Within optB86b-vdW, a bilayer of SnSSe (Se-Sn-S from the bottom) on SnSSe (S-Sn-Se from the bottom) in AbC CbA stacking (sites lettered from the bottom, anions in capitals) (remark: not checked against measurements; sensitive to the choice of valence shells) is found to have an energy relative to AbC AcB stacking of 92.59 meV per unit cell and an interlayer spacing between the facing atomic planes of 3.806 Å.